Computed values

Q: What does r²SCAN+rVV10 give for the reaction O-Hf(C5H5)(NMe2)2* + HCOOH → O-Hf(C5H5)(NMe2)(O2CH)* + HNMe2 (co-reactant's ligand exchange; following O-H* + HfCp(NMe2)3 → O-Hf(C5H5)(NMe2)2* + HNMe2; the grafted Hf is bonded to one O of the surface) on OH-terminated α-cristobalite SiO2(101), 4.9 single SiOH/nm² (1.63 nm² cell) (remark: not checked against measurements)?
A: The ΔE_ads before reaction (negative if bound) is -0.45 eV, the energy of the separated products relative to the separated reactants is -0.78 eV, the reaction energy for the lowest-energy site found, between separated reactants and separated products is -0.96 eV, the reaction energy to the adsorbed product state, referenced to the separated reactants, before desorption is -1.43 eV and the E_des of the gaseous product is 0.65 eV.

Q: What does HSE06-D3(BJ)//r²SCAN+rVV10 with a CCSD(T) cluster correction give for the reaction H2S(g) → SH* + H* (dissociative adsorption) at two bonded surface atoms (bare Si and bare Si) on otherwise H-terminated Si(110) (1.25 nm² cell) (remark: not checked against measurements)?
A: The ΔE_ads before reaction (negative if bound) is -0.80 eV and the reaction energy relative to the separated reactants is -2.77 eV.